DFT results

We ran r2SCAN on SnPb2Si3Ge6 (P31m) and found that its lowest zone-centre optic mode frequency (negative when imaginary) is 45.51 cm^-1.

We ran PBE0@PBE on InB7N8 (Amm2) (at 1 GPa) and found that its calculated Eg is 3.13 eV.

When CuPt-ordered InP0.5As0.5 (+1.5% biaxial strain in the (10-10) plane) is calculated with PBEsol, the E(ε) − E(0) is 3.973 meV/atom and the average in-plane stress (σxx + σyy)/2 (tensile > 0) is 1.603 GPa.

When Ge2Si (I-4m2, #119) is calculated with rev-vdW-DF2, the lowest zone-centre optic mode frequency (negative when imaginary) is 78.16 cm^-1.

We ran vdW-DF-cx on ordered Hg0.8Zn0.2Te (Imm2, #44) and found that its heat of formation is -0.14 eV/atom.

We ran PET-OMAD-S (machine-learned potential) on HfZr2NbSi4 (Pmmm, #47) and found that its heat of formation is -0.55 eV/atom.

When Sc2PtCdZn2 (Amm2) is calculated with PET-OMAD-S (machine-learned potential), the bulk modulus K is 106 GPa.

When W3Co20B6 (Fm-3m, #225) is calculated with PBE, the max. atomic spin moment ms is 0.920 Bohr magnetons.